1. InAs (F-43m), stretched along [100], otherwise unconstrained: r2SCAN meta-GGA distance between the In-As neighbours that the load stretches most (at 0% tensile strain) 2.646 Å, distance between the In-As neighbours that the load stretches most (at 1% tensile strain) 2.648 Å, distance between the In-As neighbours that the load stretches most (at 2.5% tensile strain) 2.653 Å, distance between the In-As neighbours that the load stretches most (at 5% tensile strain) 2.662 Å, distance between the In-As neighbours that the load stretches most (at 7.5% tensile strain) 2.673 Å, distance between the In-As neighbours that the load stretches most (at 10% tensile strain) 2.685 Å